| crystal | system | functional | remark | result |
|---|---|---|---|---|
| cubic ZnS | Sn_Zn, in its lowest form at each charge | HSE06 | not checked against measurements | E(+/2+) - E_VBM 1.62 eV; ∂(ε(+2/+1) − E_VBM)/∂P 0 meV/GPa; linear pressure coefficient of E_CBM − ε(+2/+1) 64 meV/GPa |
| monoclinic ZrO2 | Mn_Zr, net spin 4 μB at charge +1 and 3 μB at charge 0 | DD-r2SCAN | the spin is unsure; the host itself traps this carrier about as well | E(0/+) - E_VBM 1.08 eV; E_CBM - E(0/+) 4.93 eV |